Simulation summary

Mo₃SSe₅ (space group P3m1, no. 156) was studied in rev-vdW-DF2 (remark: doubtful: it includes the strain energy of another functional's geometry), where its ΔE_f equals -0.49 eV/atom.

ordered Hf₀.₂₅Ti₀.₇₅Ir (space group Imm2, no. 44) was studied in PET-OMat-S (machine-learned potential), where its bulk modulus B equals 206 GPa.

Within LDA, SnCaS₂ (space group P4/mmm, no. 123) (+3% biaxial strain in the (001) plane) is found to have a V/N of 23.8 A^3/atom.

Fe2P-type Pd₂Ge (+1% biaxial strain in the (0001) plane) was studied in r2SCAN+SOC, where its density of states within about 0.2 eV of the Fermi energy equals 0.236 states/eV per atom, its ΔE vs. the undeformed cell equals 1.356 meV atom⁻¹ and its average in-plane stress (σ_xx + σ_yy)/2 (tensile > 0) equals 1.326 GPa.

Within r2SCAN, Na₄Fr₄Te₃Se (space group I4mm, no. 107) is found to have a relative permittivity ε_r (electronic contribution, averaged over directions) of 4.125, a direction-averaged n(0) of 2.031 and a birefringence Δn (n_e − n_o) of -0.018.

Be₃CdSeTe₃ (space group Amm2, no. 38) was studied in HSE03, where its m_e* equals 0.22 m₀.

Zn₃MgCsAs₃ (space group Pmm2, no. 25) was studied in r2SCAN, where its a-axis length equals 4.197 Å, its unit-cell edge length b equals 4.283 Å, its unit-cell edge length c equals 10.73 Å, its density equals 4.976 g/cm3 and its mean distance to the closest neighbouring atom equals 2.688 Å.

Within r2SCAN, Hf₂CSn MAX phase (space group P6₃/mmc, no. 194) (+2.25% shear strain between [1-100] and [0001]) is found to have a calculated band-gap energy of 0.00 eV.

Within SCAN+rVV10, Zn2Al (space group Cmmm) (on the lattice of Ag2Al) (remark: doubtful: it relaxed to a cell whose proportions differ from the given one's by over 8%) is found to have a calculated band-gap energy of 0.00 eV.

Within mBEEF, Cd₂MgS₂Te (space group P3m1, no. 156) (at 6 GPa) is found to have a V/N of 25.1 A^3/atom.

Within HSE06, YRu (space group P63/mmc) is found to have a ΔE_f of -0.37 eV/atom.

Cu₄PtTi (space group F-43m, no. 216) was studied in SG4, where its density of states within about 0.2 eV of the Fermi energy equals 0.402 states/eV per atom.